Calculated properties

| Compound | Case | Functional | Remark | Result |
|---|---|---|---|---|
| single oxygen atom on an unsupported h-BN monolayer missing one nitrogen atom | at the saddle point for crossing the sheet, with one of the relaxed defect's two inequivalent sides defined as upper | r2SCAN+rVV10 | within the noise | harmonic wavenumber of the guest with the sheet held still (3rd highest mode, negative if imaginary) -81 cm-1 |
| single nitrogen atom on a perfect, unsupported hexagonal SiO2 double layer | translocation transition state | r2SCAN+rVV10 | - | harmonic wavenumber ν̃ of the highest-frequency guest mode (rigid membrane) 248 cm^-1; harmonic vib. freq. of the guest (2nd highest, frozen host) 245 cm^-1; harmonic wavenumber of the guest with the sheet held still (3rd highest mode, negative if imaginary) -152 cm-1 |
| one Se atom on free-standing pristine hexagonal bilayer SiO2 | at the transition state for passing through | r2SCAN+rVV10 | within the noise | harmonic wavenumber of the guest with the sheet held still (3rd highest mode, negative if imaginary) -44 cm-1 |
| single Ne atom interacting with a perfect free-standing monolayer of 1H-MoSe2 | translocation transition state | r2SCAN+rVV10 | - | harmonic wavenumber ν̃ of the highest-frequency guest mode (rigid membrane) 432 cm^-1; harmonic vib. freq. of the guest (2nd highest, frozen host) 420 cm^-1 |
| one Br atom on free-standing monolayer h-BN with a four-atom hole (one N and its three neighbours) whose 6 rim atoms are replaced by O | translocation transition state | r2SCAN+rVV10 | - | harmonic wavenumber ν̃ of the highest-frequency guest mode (rigid membrane) 175 cm^-1; harmonic vib. freq. of the guest (2nd highest, frozen host) 161 cm^-1 |
| one H atom on free-standing monolayer h-BN with a divacancy | translocation transition state | r2SCAN+rVV10 | - | harmonic wavenumber ν̃ of the highest-frequency guest mode (rigid membrane) 3292 cm^-1; harmonic vib. freq. of the guest (2nd highest, frozen host) 1205 cm^-1; 3rd highest harmonic wavenumber of the guest with the sheet frozen 580 cm^-1 |
| one He atom on free-standing monolayer 1T-HfS2 with one S vacancy in the upper face | translocation transition state | r2SCAN+rVV10 | - | harmonic wavenumber ν̃ of the highest-frequency guest mode (rigid membrane) 700 cm^-1; harmonic vib. freq. of the guest (2nd highest, frozen host) 694 cm^-1; imaginary frequency νi of the reaction-coordinate mode (fixed membrane) 423 cm^-1 |
| one Ne atom on free-standing monolayer h-BN with a triangular nine-atom hole (six B and three N) whose 9 rim atoms each carry one H | at the transition state for passing through | r2SCAN+rVV10 | - | harmonic wavenumber ν̃ of the highest-frequency guest mode (rigid membrane) 148 cm^-1 |
| single selenium atom on an unsupported h-BN monolayer missing one boron atom | translocation transition state | r2SCAN+rVV10 | - | harmonic wavenumber ν̃ of the highest-frequency guest mode (rigid membrane) 363 cm^-1; harmonic vib. freq. of the guest (2nd highest, frozen host) 326 cm^-1; harmonic wavenumber of the guest with the sheet held still (3rd highest mode, negative if imaginary) -314 cm-1 |
| one Ne atom on free-standing monolayer 1T-HfS2 with one S vacancy in the upper face | translocation transition state | r2SCAN+rVV10 | - | harmonic wavenumber ν̃ of the highest-frequency guest mode (rigid membrane) 396 cm^-1; harmonic vib. freq. of the guest (2nd highest, frozen host) 385 cm^-1; imaginary frequency νi of the reaction-coordinate mode (fixed membrane) 200 cm^-1 |
| one CO molecule on free-standing graphene with a six-atom hole (one ring) whose 6 rim atoms are replaced by N | at the transition state for passing through | r2SCAN+rVV10 | - | harmonic wavenumber ν̃ of the highest-frequency guest mode (rigid membrane) 2235 cm^-1; harmonic vib. freq. of the guest (2nd highest, frozen host) 193 cm^-1; 3rd highest harmonic wavenumber of the guest with the sheet frozen 190 cm^-1; 4th highest harmonic frequency from the guest-only partial Hessian 104 cm^-1; 5th highest harmonic frequency from the guest-only partial Hessian 103 cm^-1 |
| one S atom + free-standing SV graphene (one C vacancy) | translocation transition state | r2SCAN+rVV10 | - | harmonic wavenumber ν̃ of the highest-frequency guest mode (rigid membrane) 738 cm^-1; harmonic vib. freq. of the guest (2nd highest, frozen host) 735 cm^-1; harmonic wavenumber of the guest with the sheet held still (3rd highest mode, negative if imaginary) -405 cm-1 |
| single CH4 molecule on freestanding ML h-BN with one O-substituted nanopore (central N + 3 nearest neighbors removed, 6 edge atoms replaced) | translocation transition state | r2SCAN+rVV10 | - | 13th highest harmonic frequency from the guest-only partial Hessian 320 cm^-1; 14th highest harmonic frequency from the guest-only partial Hessian 140 cm^-1; imaginary frequency νi of the reaction-coordinate mode (fixed membrane) 186 cm^-1 |
| one Ne atom on suspended graphene with a hexagonal hexavacancy whose 6 edge carbons are substituted with O | translocation transition state | r2SCAN+rVV10 | - | harmonic wavenumber ν̃ of the highest-frequency guest mode (rigid membrane) 120 cm^-1 |
| single S atom on a pristine freestanding h-BN monolayer | translocation transition state | r2SCAN+rVV10 | bonds of the sheet break open | harmonic wavenumber ν̃ of the highest-frequency guest mode (rigid membrane) 510 cm^-1; harmonic vib. freq. of the guest (2nd highest, frozen host) 323 cm^-1 |
| one N atom on free-standing pristine monolayer h-BN | at the transition state for passing through | r2SCAN+rVV10 | bonds of the sheet break open; changing places with one of the sheet's atoms may be far easier; changing places with one of the sheet's atoms is probably far easier | harmonic wavenumber ν̃ of the highest-frequency guest mode (rigid membrane) 1058 cm^-1; harmonic vib. freq. of the guest (2nd highest, frozen host) 651 cm^-1; 3rd highest harmonic wavenumber of the guest with the sheet frozen 167 cm^-1 |
| one N atom on free-standing pristine graphene | where it lands | r2SCAN+rVV10 | - | harmonic wavenumber ν̃ of the highest-frequency guest mode (rigid membrane) 756 cm^-1; harmonic vib. freq. of the guest (2nd highest, frozen host) 545 cm^-1; 3rd highest harmonic wavenumber of the guest with the sheet frozen 387 cm^-1 |